First-principles data

[HSE06] orthorhombic IrAsTe(100) (#31), t_film = 9.8 Å (remark: doubtful: it includes the strain energy of another functional's geometry): surface formation energy = 1.48 J m⁻²
[HSE06] NbVMo2 (Fm-3m), (110) surface, 8.8 Å film (remark: doubtful: it includes the strain energy of another functional's geometry): surface formation energy = 2.88 J m⁻²